## InPtSc [P-62m, hexagonal]
r²SCAN, from the optical spectrum results
Drude plasma frequency: 3.79 eV

## AlSr2Zn7 [P-4m2, tetragonal]
r²SCAN, from the optical spectrum results
Drude plasma frequency: 5.66 eV

## AsBi3In4 [Pm-3m, cubic]
r²SCAN+rVV10, from the optical spectrum results
Drude plasma frequency: 7.09 eV

## CdPPt5 [P4/mmm, tetragonal]
r²SCAN, from the optical spectrum results
Drude plasma frequency: 4.40 eV

## S7Sc5 [C2/m, monoclinic]
r²SCAN+rVV10, from the optical spectrum results
Drude plasma frequency: 2.08 eV

## Fe6Ta7 [R-3m, rhombohedral]
r²SCAN, from the optical spectrum results
Drude plasma frequency: 2.35 eV

## Lu6Zn23 [Fm-3m, cubic]
r²SCAN, from the optical spectrum results
Drude plasma frequency: 3.40 eV

## Co5Ni3Al18 [Cm]
r²SCAN, from the optical spectrum results
Drude plasma frequency: 3.42 eV

## BFe5Sn2 [I4/mcm, tetragonal]
r²SCAN, from the optical spectrum results
Drude plasma frequency: 3.58 eV

## GeSr4Zn3 [Pmm2, orthorhombic]
r²SCAN, from the optical spectrum results
Drude plasma frequency: 2.70 eV

## Ba4Bi3O11 [Amm2, orthorhombic]
r²SCAN, from the optical spectrum results
Drude plasma frequency: 1.31 eV

## AlCuTm [P-62m, hexagonal]
r²SCAN, from the optical spectrum results
Drude plasma frequency: 4.19 eV

## BaBiO3 [Pm-3m, cubic], wavelength: 633, thickness: 10
PBEsol, from the optical spectrum results
Drude plasma frequency: 4.01 eV

## CoNi2Sc4 [I4/mmm, tetragonal]
r²SCAN, from the optical spectrum results
Drude plasma frequency: 3.98 eV

## MoTa7 [P4/mmm, tetragonal]
r²SCAN+rVV10, from the optical spectrum results
Drude plasma frequency: 7.71 eV

## Cu9SrZn2 [I41/amd, tetragonal]
r²SCAN, from the optical spectrum results
Drude plasma frequency: 4.56 eV

## antiperovskite CInNd3
r²SCAN+rVV10, from the optical spectrum results
Drude plasma frequency: 1.67 eV

## Al3Cu2 [P-3m1, trigonal]
r²SCAN, from the optical spectrum results
Drude plasma frequency: 6.20 eV

## GaMn3V2 [P-3m1, trigonal]
r²SCAN, from the optical spectrum results
Drude plasma frequency: 3.78 eV

## Ge2Sc [Cmmm, orthorhombic]
r²SCAN, from the optical spectrum results
Drude plasma frequency: 4.05 eV

## BaGe2In2 [P-3m1, trigonal]
r²SCAN, from the optical spectrum results
Drude plasma frequency: 1.70 eV

## BiCaSc [P4/nmm, tetragonal], wavelength: 633, thickness: 10
r²SCAN, from the optical spectrum results
Drude plasma frequency: 1.57 eV

## GeHoMn [Pnma, orthorhombic]
r²SCAN, from the optical spectrum results
Drude plasma frequency: 1.22 eV

## BaPd2Sn [Pmmn, orthorhombic]
r²SCAN, from the optical spectrum results
Drude plasma frequency: 4.10 eV

## Nb2Mo2C3 [C2/m]
r²SCAN, from the optical spectrum results
Drude plasma frequency: 4.07 eV

## C4FeSc3 [Immm, orthorhombic]
r²SCAN, from the optical spectrum results
Drude plasma frequency: 2.45 eV

## Al3CoCu [P3m1, trigonal], wavelength: 633, thickness: 10
r²SCAN, from the optical spectrum results
Drude plasma frequency: 4.74 eV

## Ge2HoNi2 [I4/mmm, tetragonal]
r²SCAN+rVV10, from the optical spectrum results
Drude plasma frequency: 5.02 eV

## SeSn3Zr5 [P63/mcm, hexagonal]
r²SCAN, from the optical spectrum results
Drude plasma frequency: 2.33 eV

## PtTi3 [Pm-3n, cubic]
r²SCAN, from the optical spectrum results
Drude plasma frequency: 3.13 eV

## B4Hf3 [Immm, orthorhombic]
r²SCAN, from the optical spectrum results
Drude plasma frequency: 4.41 eV

## AlB2 [P6/mmm, hexagonal], wavelength: 215, thickness: 10
r²SCAN, from the optical spectrum results
Drude plasma frequency: 9.19 eV